Calculated properties

BaWO₄(001)/Si(110) heterojunction, coincidence cell 2 by r²SCAN+rVV10 with HSE06 band edges => valence offset (film less substrate) -4.70 eV, conduction offset (film less substrate) 0.404 eV
LaAsTe(001)/K₂HgO₂(001) heterojunction, coincidence cell 2 by r²SCAN+rVV10 with HSE06 band edges => valence offset (film less substrate) 2.95 eV, conduction offset (film less substrate) 0.122 eV
KPrS₂(101̄1)/CuInS₂(110) heterojunction by r²SCAN+rVV10 with HSE06 band edges (remark: 4f levels left out) => valence offset (film less substrate) -0.793 eV, conduction offset (film less substrate) 1.09 eV
AgGaSe₂(101)/Cs₂Se₃(110) heterojunction by r²SCAN+rVV10 with HSE06 band edges => valence offset (film less substrate) -0.559 eV, conduction offset (film less substrate) -0.809 eV
RbSmO₂(101̄4)/CuInSe₂(101) heterojunction by r²SCAN+rVV10 with HSE06 band edges (remark: 4f levels left out) => valence offset (film less substrate) -1.14 eV, conduction offset (film less substrate) 3.00 eV
As₂Se₃(010)/BaSnF₆(011̄2) heterojunction by r²SCAN+rVV10 with HSE06 band edges => valence offset (film less substrate) 5.26 eV, conduction offset (film less substrate) -0.523 eV
BaMgF₄(010)/InP(110) heterojunction by r²SCAN+rVV10 with HSE06 band edges => valence offset (film less substrate) -5.47 eV, conduction offset (film less substrate) 2.61 eV
ZnO(112̄0)/BaZnO₂(0001) heterojunction by r²SCAN+rVV10 with HSE06 band edges => valence offset (film less substrate) -0.437 eV, conduction offset (film less substrate) -1.90 eV
RbAu(110)/InSe(0001) (P6₃/mmc) heterojunction by r²SCAN+rVV10 with HSE06 band edges => valence offset (film less substrate) 2.00 eV, conduction offset (film less substrate) 1.06 eV
AgAlS₂(101)/CaTe(100) heterojunction by r²SCAN+rVV10 with HSE06 band edges => valence offset (film less substrate) -0.889 eV, conduction offset (film less substrate) 0.279 eV
K₂Se₃(100)/CuGaS₂(110) heterojunction by r²SCAN+rVV10 with HSE06 band edges => valence offset (film less substrate) -0.602 eV, conduction offset (film less substrate) -1.30 eV
AlSb(110)/NbFeSb(110) heterojunction by r²SCAN+rVV10 with HSE06 band edges => valence offset (film less substrate) -0.351 eV, conduction offset (film less substrate) -0.0523 eV
LiO(0001)/CuInO₂(112̄0) heterojunction by r²SCAN+rVV10 with HSE06 band edges => valence offset (film less substrate) -0.773 eV, conduction offset (film less substrate) 1.90 eV
Pnma Ca2Ge(100) on P63/mmc BN(0001) by r²SCAN+rVV10 with HSE06 band edges => valence offset (film less substrate) 4.99 eV, conduction offset (film less substrate) 0.169 eV
ThS₂(001)/rhombohedral Ga₂O₃(0001) heterojunction by r²SCAN+rVV10 with HSE06 band edges => valence offset (film less substrate) 2.87 eV, conduction offset (film less substrate) -0.112 eV
R-3 CaPdF6(01-12) on P-43m Cu3VSe4(110) by r²SCAN+rVV10 with HSE06 band edges => valence offset (film less substrate) -3.33 eV, conduction offset (film less substrate) -0.589 eV
AlGaN₂(010) [wurtzite (10-10)]/ZnCl₂(110) heterojunction by r²SCAN+rVV10 with HSE06 band edges => valence offset (film less substrate) 1.53 eV, conduction offset (film less substrate) 0.349 eV
KH(100)/Ta₃N₅(001) heterojunction by r²SCAN+rVV10 with HSE06 band edges => valence offset (film less substrate) -1.22 eV, conduction offset (film less substrate) 1.06 eV
hexagonal ZnS(101̄0) [4H polytype]/CaCrO₄(100) heterojunction by r²SCAN+rVV10 with HSE06 band edges => valence offset (film less substrate) 2.13 eV, conduction offset (film less substrate) 2.01 eV
F-43m ZnSe(110) on R3c BiFeO3(11-20) by r²SCAN+rVV10 with HSE06 band edges => valence offset (film less substrate) 1.24 eV, conduction offset (film less substrate) 0.202 eV
P42/nmc ZrO2(101) on F-43m BeSe(111)B, fit 4 by r²SCAN+rVV10 with HSE06 band edges => valence offset (film less substrate) -2.05 eV, conduction offset (film less substrate) 0.308 eV
P-43m Cu3VS4(110) on I-42d CuInS2(110) by r²SCAN+rVV10 with HSE06 band edges => valence offset (film less substrate) 0.204 eV, conduction offset (film less substrate) 1.02 eV
LaNbO₄(110)/hexagonal CdS(112̄0) heterojunction by r²SCAN+rVV10 with HSE06 band edges => valence offset (film less substrate) -0.360 eV, conduction offset (film less substrate) 2.71 eV
Se(101̄0)/rhombohedral InSe(0001) heterojunction by r²SCAN+rVV10 with HSE06 band edges => valence offset (film less substrate) 0.384 eV, conduction offset (film less substrate) 0.835 eV
CsH(100)/tetragonal PbTiO₃(100) heterojunction by r²SCAN+rVV10 with HSE06 band edges => valence offset (film less substrate) 0.686 eV, conduction offset (film less substrate) 1.05 eV
AlAs(110)/WSe₂(0001) heterojunction, coincidence cell 2 by r²SCAN+rVV10 with HSE06 band edges => valence offset (film less substrate) -0.679 eV, conduction offset (film less substrate) -0.115 eV
Cu₂ZnGeS₄(001)/YTaO₄(001) heterojunction by r²SCAN+rVV10 with HSE06 band edges => valence offset (film less substrate) 3.46 eV, conduction offset (film less substrate) -0.516 eV
Pnma NaMgF3(001) on C2/c Nb2O5(100) by r²SCAN+rVV10 with HSE06 band edges => valence offset (film less substrate) -2.43 eV, conduction offset (film less substrate) 3.07 eV
HoN(100)/GaAs(110) heterojunction by r²SCAN+rVV10 with HSE06 band edges (remark: 4f levels left out) => valence offset (film less substrate) 0.0928 eV, conduction offset (film less substrate) -0.384 eV
AlGaAs₂(100) [zincblende (110)]/Cu₂SnS₃(010) heterojunction by r²SCAN+rVV10 with HSE06 band edges => valence offset (film less substrate) -0.0724 eV, conduction offset (film less substrate) 1.08 eV
Cu₃TaTe₄(110)/Cu₂O(110) heterojunction by r²SCAN+rVV10 with HSE06 band edges => valence offset (film less substrate) -0.155 eV, conduction offset (film less substrate) -0.475 eV
P21/m ZrSe3(001) on R-3 Y6WO12(10-11) by r²SCAN+rVV10 with HSE06 band edges => valence offset (film less substrate) 2.60 eV, conduction offset (film less substrate) -0.872 eV